- a-InGaZnO (In:Ga:Zn = 5:1:6), O atom (bonded to 1 In and 3 Zn at 1.93 to 2.21 Å), defect-free, quenched sample 4: r²SCAN with semicore states (remark: such values missed their lab check; a learned potential made the glass) ¹⁷O quadrupole coupling C_Q (eQV_zz/h) 3.39 MHz
- a-In-Zn-O (cation ratio In:Zn = 1:2), O atom (bonded to 1 In and 3 Zn; 3.92 Å from the defect) at interstitial H (charge +1; as a hydroxyl; nearest metals Zn at 2.4 Å, Zn at 2.6 Å, Zn at 2.6 Å, Zn at 2.6 Å and Zn at 2.7 Å): LAK on r²SCAN geometries (remark: such values missed their lab check; a learned potential made the glass; the structure isn't a minimum in HSE06) ¹⁷O quadrupole coupling C_Q (eQV_zz/h) 2.88 MHz
- amorphous Ga-Zn oxide (Ga:Zn = 1:2), O atom (bonded to 1 Ga and 3 Zn; 3.66 Å from the defect) at interstitial H (charge -1; as H on metal; nearest metals Zn at 1.6 Å, Zn at 1.6 Å, Zn at 2.6 Å, Zn at 2.8 Å and Zn at 3.5 Å): r2SCAN (remark: such values missed their lab check; a learned potential made the glass; usually not the lowest form at this charge; includes a lasting rearrangement of the glass) ¹⁷O quadrupole coupling C_Q (eQV_zz/h) -1.88 MHz, EFG asymmetry parameter η 0.77
- amorphous InGaZnO4 of low density (5.53 g/cm³), O atom (bonded to 3 In and 1 Zn; 3.06 Å from the defect) at an O vacancy holding one H (charge -1; as H on metal; the missing O was bonded to 1 In, 1 Ga and 1 Zn; nearest metals Zn at 1.8 Å, In at 2.4 Å, Ga at 2.8 Å, In at 2.9 Å and Zn at 3.0 Å): LAK on r²SCAN geometries (remark: such values missed their lab check; a learned potential made the glass; metals trap two of the electrons, and in HSE06 such forms are almost never as stable as charge +1; includes a lasting rearrangement of the glass) ¹⁷O quadrupole coupling C_Q (eQV_zz/h) -1.28 MHz
- a-InGaZnO (In:Ga:Zn = 2:1:2), O atom (bonded to 3 In; 3.73 Å from the defect) at interstitial H (charge -1; as a hydroxyl; nearest metals In at 2.6 Å, In at 2.6 Å, Zn at 2.7 Å, Zn at 2.8 Å and Zn at 3.0 Å): r2SCAN (remark: such values missed their lab check; a learned potential made the glass; it may ionize in a larger cell; metals trap two of the electrons, and in HSE06 such forms are almost never as stable as charge +1; includes a lasting rearrangement of the glass) ¹⁷O quadrupole coupling C_Q (eQV_zz/h) 6.08 MHz, EFG asymmetry parameter η 0.24
- a-In-Ga-O (cation ratio In:Ga = 1:1), O atom (bonded to 1 In and 2 Ga; 3.80 Å from the defect) at interstitial H (charge -1; as H on metal; nearest metals Ga at 1.6 Å, Ga at 2.5 Å, Ga at 2.5 Å, In at 2.9 Å and Ga at 3.2 Å): r2SCAN (remark: such values missed their lab check; a learned potential made the glass; usually not the lowest form at this charge) ¹⁷O quadrupole coupling C_Q (eQV_zz/h) 5.29 MHz, EFG asymmetry parameter η 0.77
- a-InGaZnO (In:Ga:Zn = 2:1:3), O atom (bonded to 1 In, 1 Ga and 2 Zn; 2.56 Å from the defect) at interstitial H (charge -1; as H on metal; nearest metals Ga at 1.6 Å, Ga at 2.0 Å, Zn at 2.6 Å, Zn at 3.1 Å and In at 3.3 Å): r2SCAN (remark: such values missed their lab check; a learned potential made the glass; usually not the lowest form at this charge) ¹⁷O quadrupole coupling C_Q (eQV_zz/h) -3.09 MHz, EFG asymmetry parameter η 0.21
- amorphous In-Ga-Zn oxide (In:Ga:Zn = 1:1:2), O atom (bonded to 1 In, 1 Ga and 2 Zn; 3.54 Å from the defect) at an O vacancy holding one H (charge +1; as H on metal; the missing O was bonded to 2 In and 2 Zn; nearest metals Zn at 1.9 Å, In at 2.1 Å, In at 2.5 Å, Zn at 3.0 Å and Ga at 3.4 Å): HSE06 on r²SCAN geometries (remark: such values missed their lab check; a learned potential made the glass; the sign means little, as η is near 1) ¹⁷O quadrupole coupling C_Q (eQV_zz/h) -3.59 MHz